DFT results

r2SCAN predicts that La$_{2}$Ag intermetallic (space group #123) has an electrons per atom (filled shells, La 5d) of 2.3, a band centre from the Fermi level (filled shells, La 5d) of -1.10 eV, an electrons per atom (filled shells, La 4f) of 0.1, a band centre from the Fermi level (filled shells, La 4f) of -0.90 eV, an electrons per atom (filled shells, Ag 4d) of 9.7 and a band centre from the Fermi level (filled shells, Ag 4d) of -5.04 eV.

r2SCAN+U+rVV10 gives the thallium manganese bromide TlMn$_{3}$Br$_{8}$ (space group #166) a magnetic moment of 1.2 μB/atom.

r2SCAN predicts that La$_{4}$Zn$_{3}$Al intermetallic (space group #166) has a width of hyperbolic range of 0.00 eV and a mean interband ε2 from 800 to 2500 nm of 30.

r2SCAN predicts that the 119Sn Mössbauer effect in Mg$_{8}$Ir$_{2}$Sn intermetallic (space group #71) has an isomer shift against CaSnO3 or SnO2 (Sn) of 1.99 mm/s, a quadrupole splitting (Sn) of -0.70 mm/s, a field gradient Vzz (Sn) of 7.91 ×10²¹ V/m² and a field gradient's asymmetry (Sn) of 0.67.